Computed values

Q: What does r2SCAN meta-GGA give for trigonal SrGeTeO<sub>6</sub> in P312?
A: The aa component of the lattice thermal conductivity tensor at 300 K (BTE with r2SCAN force constants) is 12.30 W/mK, the BTE-calculated b-direction phonon thermal conductivity κ<sub>ph</sub> at 300 K in r2SCAN is 12.30 W/mK, the c-axis phonon thermal conductivity κ<sub>ph</sub> at T = 300 K (Boltzmann transport equation, r²SCAN meta-GGA) is 5.68 W/mK, the phonon MFP at 50% of cumulative κ<sub>L</sub> at 300 K from the Boltzmann transport equation with r2SCAN is 35.0 nm, the average lattice thermal conductivity κ<sub>L</sub> at 300 K without isotope scattering (Boltzmann transport equation, r2SCAN) is 10.27 W/mK and the r2SCAN BTE 4ph share of heat-carrying phonon scattering at T = 300 K is 5.1 %.

Q: What does r²SCAN+rVV10 give for triclinic GaS<sub>2</sub> in P-1?
A: The aa component of the lattice thermal conductivity tensor at 300 K (BTE with r2SCAN force constants) is 11.16 W/mK, the BTE-calculated b-direction phonon thermal conductivity κ<sub>ph</sub> at 300 K in r2SCAN is 1.52 W/mK, the c-axis phonon thermal conductivity κ<sub>ph</sub> at T = 300 K (Boltzmann transport equation, r²SCAN meta-GGA) is 7.33 W/mK, the phonon MFP at 50% of cumulative κ<sub>L</sub> at 300 K from the Boltzmann transport equation with r2SCAN is 29.7 nm, the average lattice thermal conductivity κ<sub>L</sub> at 300 K without isotope scattering (Boltzmann transport equation, r2SCAN) is 6.68 W/mK and the r2SCAN BTE 4ph share of heat-carrying phonon scattering at T = 300 K is 15.6 %.

Q: What does r2SCAN meta-GGA give for orthorhombic YBO<sub>3</sub> in Cmcm?
A: The aa component of the lattice thermal conductivity tensor at 300 K (BTE with r2SCAN force constants) is 6.48 W/mK, the BTE-calculated b-direction phonon thermal conductivity κ<sub>ph</sub> at 300 K in r2SCAN is 7.20 W/mK, the c-axis phonon thermal conductivity κ<sub>ph</sub> at T = 300 K (Boltzmann transport equation, r²SCAN meta-GGA) is 9.91 W/mK, the phonon MFP at 50% of cumulative κ<sub>L</sub> at 300 K from the Boltzmann transport equation with r2SCAN is 66.5 nm, the average lattice thermal conductivity κ<sub>L</sub> at 300 K without isotope scattering (Boltzmann transport equation, r2SCAN) is 7.89 W/mK and the r2SCAN BTE 4ph share of heat-carrying phonon scattering at T = 300 K is 4.1 %.

Q: What does r²SCAN+rVV10 give for rhombohedral InGeS<sub>3</sub> in R-3?
A: The aa component of the lattice thermal conductivity tensor at 300 K (BTE with r2SCAN force constants) is 7.65 W/mK, the BTE-calculated b-direction phonon thermal conductivity κ<sub>ph</sub> at 300 K in r2SCAN is 7.65 W/mK, the c-axis phonon thermal conductivity κ<sub>ph</sub> at T = 300 K (Boltzmann transport equation, r²SCAN meta-GGA) is 1.97 W/mK, the phonon MFP at 50% of cumulative κ<sub>L</sub> at 300 K from the Boltzmann transport equation with r2SCAN is 64.1 nm, the average lattice thermal conductivity κ<sub>L</sub> at 300 K without isotope scattering (Boltzmann transport equation, r2SCAN) is 5.80 W/mK and the r2SCAN BTE 4ph share of heat-carrying phonon scattering at T = 300 K is 5.6 %.

Task: estimate the r2SCAN meta-GGA result for hexagonal Al<sub>2</sub>C in P6<sub>3</sub>/mmc (remark: without scattering by electrons).
Answer: aa component of the lattice thermal conductivity tensor at 300 K (BTE with r2SCAN force constants) 37.02 W/mK, BTE-calculated b-direction phonon thermal conductivity κ<sub>ph</sub> at 300 K in r2SCAN 37.02 W/mK, c-axis phonon thermal conductivity κ<sub>ph</sub> at T = 300 K (Boltzmann transport equation, r²SCAN meta-GGA) 44.32 W/mK, average lattice thermal conductivity κ<sub>L</sub> at 300 K without isotope scattering (Boltzmann transport equation, r2SCAN) 39.47 W/mK and largest principal value of the r2SCAN BTE lattice thermal conductivity tensor at 300 K 44.32 W/mK

Q: What does r2SCAN meta-GGA give for LiNbO3-type ZnSnO3 in R3c?
A: The aa component of the lattice thermal conductivity tensor at 300 K (BTE with r2SCAN force constants) is 7.69 W/mK, the BTE-calculated b-direction phonon thermal conductivity κ<sub>ph</sub> at 300 K in r2SCAN is 7.69 W/mK, the c-axis phonon thermal conductivity κ<sub>ph</sub> at T = 300 K (Boltzmann transport equation, r²SCAN meta-GGA) is 8.82 W/mK, the phonon MFP at 50% of cumulative κ<sub>L</sub> at 300 K from the Boltzmann transport equation with r2SCAN is 59.8 nm, the average lattice thermal conductivity κ<sub>L</sub> at 300 K without isotope scattering (Boltzmann transport equation, r2SCAN) is 8.17 W/mK and the r2SCAN BTE 4ph share of heat-carrying phonon scattering at T = 300 K is 12.0 %.

Q: What does r2SCAN meta-GGA give for rhombohedral CaGeF<sub>6</sub> in R-3?
A: The aa component of the lattice thermal conductivity tensor at 300 K (BTE with r2SCAN force constants) is 1.58 W/mK, the BTE-calculated b-direction phonon thermal conductivity κ<sub>ph</sub> at 300 K in r2SCAN is 1.58 W/mK, the c-axis phonon thermal conductivity κ<sub>ph</sub> at T = 300 K (Boltzmann transport equation, r²SCAN meta-GGA) is 2.01 W/mK, the phonon MFP at 50% of cumulative κ<sub>L</sub> at 300 K from the Boltzmann transport equation with r2SCAN is 5.6 nm, the average lattice thermal conductivity κ<sub>L</sub> at 300 K without isotope scattering (Boltzmann transport equation, r2SCAN) is 1.72 W/mK and the r2SCAN BTE 4ph share of heat-carrying phonon scattering at T = 300 K is 34.6 %.

Task: estimate the r2SCAN meta-GGA result for trigonal ScFe<sub>2</sub>LuO<sub>6</sub> in P3 (remark: without scattering by spins).
Answer: aa component of the lattice thermal conductivity tensor at 300 K (BTE with r2SCAN force constants) 6.72 W/mK, BTE-calculated b-direction phonon thermal conductivity κ<sub>ph</sub> at 300 K in r2SCAN 6.72 W/mK, c-axis phonon thermal conductivity κ<sub>ph</sub> at T = 300 K (Boltzmann transport equation, r²SCAN meta-GGA) 6.92 W/mK, average lattice thermal conductivity κ<sub>L</sub> at 300 K without isotope scattering (Boltzmann transport equation, r2SCAN) 6.80 W/mK and largest principal value of the r2SCAN BTE lattice thermal conductivity tensor at 300 K 6.92 W/mK

Task: estimate the r2SCAN meta-GGA result for HfZrO4 in P-4m2.
Answer: aa component of the lattice thermal conductivity tensor at 300 K (BTE with r2SCAN force constants) 3.91 W/mK, BTE-calculated b-direction phonon thermal conductivity κ<sub>ph</sub> at 300 K in r2SCAN 3.91 W/mK, c-axis phonon thermal conductivity κ<sub>ph</sub> at T = 300 K (Boltzmann transport equation, r²SCAN meta-GGA) 2.99 W/mK, phonon MFP at 50% of cumulative κ<sub>L</sub> at 300 K from the Boltzmann transport equation with r2SCAN 1.5 nm, average lattice thermal conductivity κ<sub>L</sub> at 300 K without isotope scattering (Boltzmann transport equation, r2SCAN) 3.61 W/mK and r2SCAN BTE 4ph share of heat-carrying phonon scattering at T = 300 K 12.6 %

Task: estimate the r²SCAN+rVV10 result for monoclinic Sn<sub>4</sub>TeS<sub>3</sub> in Pm.
Answer: aa component of the lattice thermal conductivity tensor at 300 K (BTE with r2SCAN force constants) 0.96 W/mK, BTE-calculated b-direction phonon thermal conductivity κ<sub>ph</sub> at 300 K in r2SCAN 2.29 W/mK, c-axis phonon thermal conductivity κ<sub>ph</sub> at T = 300 K (Boltzmann transport equation, r²SCAN meta-GGA) 0.57 W/mK, phonon MFP at 50% of cumulative κ<sub>L</sub> at 300 K from the Boltzmann transport equation with r2SCAN 9.3 nm, average lattice thermal conductivity κ<sub>L</sub> at 300 K without isotope scattering (Boltzmann transport equation, r2SCAN) 1.29 W/mK and r2SCAN BTE 4ph share of heat-carrying phonon scattering at T = 300 K 12.0 %

Task: estimate the r2SCAN meta-GGA result for trigonal AlGeO<sub>3</sub> in P-31m.
Answer: aa component of the lattice thermal conductivity tensor at 300 K (BTE with r2SCAN force constants) 50.66 W/mK, BTE-calculated b-direction phonon thermal conductivity κ<sub>ph</sub> at 300 K in r2SCAN 50.66 W/mK, c-axis phonon thermal conductivity κ<sub>ph</sub> at T = 300 K (Boltzmann transport equation, r²SCAN meta-GGA) 33.10 W/mK, phonon MFP at 50% of cumulative κ<sub>L</sub> at 300 K from the Boltzmann transport equation with r2SCAN 208.8 nm, average lattice thermal conductivity κ<sub>L</sub> at 300 K without isotope scattering (Boltzmann transport equation, r2SCAN) 46.49 W/mK and r2SCAN BTE 4ph share of heat-carrying phonon scattering at T = 300 K 2.0 %

Task: estimate the r²SCAN+rVV10 result for Bi2ScS4Br in C2/m.
Answer: aa component of the lattice thermal conductivity tensor at 300 K (BTE with r2SCAN force constants) 1.43 W/mK, BTE-calculated b-direction phonon thermal conductivity κ<sub>ph</sub> at 300 K in r2SCAN 3.22 W/mK, c-axis phonon thermal conductivity κ<sub>ph</sub> at T = 300 K (Boltzmann transport equation, r²SCAN meta-GGA) 0.78 W/mK, phonon MFP at 50% of cumulative κ<sub>L</sub> at 300 K from the Boltzmann transport equation with r2SCAN 8.1 nm, average lattice thermal conductivity κ<sub>L</sub> at 300 K without isotope scattering (Boltzmann transport equation, r2SCAN) 1.88 W/mK and r2SCAN BTE 4ph share of heat-carrying phonon scattering at T = 300 K 12.7 %

Task: estimate the r²SCAN+rVV10 result for luzonite-type Ga<sub>3</sub>InAs<sub>4</sub>.
Answer: aa component of the lattice thermal conductivity tensor at 300 K (BTE with r2SCAN force constants) 24.37 W/mK, BTE-calculated b-direction phonon thermal conductivity κ<sub>ph</sub> at 300 K in r2SCAN 24.37 W/mK, c-axis phonon thermal conductivity κ<sub>ph</sub> at T = 300 K (Boltzmann transport equation, r²SCAN meta-GGA) 24.37 W/mK, phonon MFP at 50% of cumulative κ<sub>L</sub> at 300 K from the Boltzmann transport equation with r2SCAN 251.4 nm, average lattice thermal conductivity κ<sub>L</sub> at 300 K without isotope scattering (Boltzmann transport equation, r2SCAN) 24.58 W/mK and r2SCAN BTE 4ph share of heat-carrying phonon scattering at T = 300 K 11.0 %

Q: What does r2SCAN meta-GGA give for orthorhombic CdAsP in I2<sub>1</sub>2<sub>1</sub>2<sub>1</sub>?
A: The aa component of the lattice thermal conductivity tensor at 300 K (BTE with r2SCAN force constants) is 5.55 W/mK, the BTE-calculated b-direction phonon thermal conductivity κ<sub>ph</sub> at 300 K in r2SCAN is 3.31 W/mK, the c-axis phonon thermal conductivity κ<sub>ph</sub> at T = 300 K (Boltzmann transport equation, r²SCAN meta-GGA) is 3.85 W/mK, the phonon MFP at 50% of cumulative κ<sub>L</sub> at 300 K from the Boltzmann transport equation with r2SCAN is 71.6 nm, the average lattice thermal conductivity κ<sub>L</sub> at 300 K without isotope scattering (Boltzmann transport equation, r2SCAN) is 4.28 W/mK and the r2SCAN BTE 4ph share of heat-carrying phonon scattering at T = 300 K is 8.4 %.

Task: estimate the r2SCAN meta-GGA result for orthorhombic VCa<sub>3</sub>N<sub>3</sub> in Cmcm.
Answer: aa component of the lattice thermal conductivity tensor at 300 K (BTE with r2SCAN force constants) 6.65 W/mK, BTE-calculated b-direction phonon thermal conductivity κ<sub>ph</sub> at 300 K in r2SCAN 8.32 W/mK, c-axis phonon thermal conductivity κ<sub>ph</sub> at T = 300 K (Boltzmann transport equation, r²SCAN meta-GGA) 9.83 W/mK, phonon MFP at 50% of cumulative κ<sub>L</sub> at 300 K from the Boltzmann transport equation with r2SCAN 35.5 nm, average lattice thermal conductivity κ<sub>L</sub> at 300 K without isotope scattering (Boltzmann transport equation, r2SCAN) 8.35 W/mK and r2SCAN BTE 4ph share of heat-carrying phonon scattering at T = 300 K 10.3 %

Q: What does r2SCAN meta-GGA give for monoclinic GeTe<sub>2</sub>O<sub>6</sub> in P2<sub>1</sub>/c?
A: The aa component of the lattice thermal conductivity tensor at 300 K (BTE with r2SCAN force constants) is 11.19 W/mK, the BTE-calculated b-direction phonon thermal conductivity κ<sub>ph</sub> at 300 K in r2SCAN is 4.55 W/mK, the c-axis phonon thermal conductivity κ<sub>ph</sub> at T = 300 K (Boltzmann transport equation, r²SCAN meta-GGA) is 7.32 W/mK, the phonon MFP at 50% of cumulative κ<sub>L</sub> at 300 K from the Boltzmann transport equation with r2SCAN is 59.4 nm, the average lattice thermal conductivity κ<sub>L</sub> at 300 K without isotope scattering (Boltzmann transport equation, r2SCAN) is 7.45 W/mK and the r2SCAN BTE 4ph share of heat-carrying phonon scattering at T = 300 K is 6.3 %.